Simulation summary

PET-MAD-S 1.6 (machine-learned potential) gives HfTi7Si8 (Pm) (-0.8% uniaxial strain along [100]) a strain energy E$_{s}$ of 0.826 meV/atom and a σ (uniaxial, tension positive) of -2.188 GPa.
PET-MAD-S 1.6 (machine-learned potential) predicts that an isolated sheet of WSeTe (in-plane ε$_{xx}$ = ε$_{yy}$ = +1.2%) has a strain energy E$_{s}$ of 2.576 meV/atom and an average in-plane stress σ$_{2D}$ (+ tensile, − compressive) of 1.002 N/m.
PET-MAD-S 1.6 (machine-learned potential) predicts that AlBN2 (P3m1) (-2% uniaxial strain along [11-20]) has a strain energy E$_{s}$ of 3.779 meV/atom and a σ (uniaxial, tension positive) of -7.320 GPa.
SevenNet-l3i5 (machine-learned potential) gives orthorhombic FeSe$_{2}$ ((010) in-plane biaxial strain of +2%) a strain energy E$_{s}$ of 7.583 meV/atom and an average in-plane normal stress (+ tensile, − compressive) of 3.644 GPa.